HfRh2Fe in No. 123 by DFT-r2SCAN (remark: not the ground state) => lowest optical phonon at the zone centre (negative if imaginary) 129.1 cm⁻¹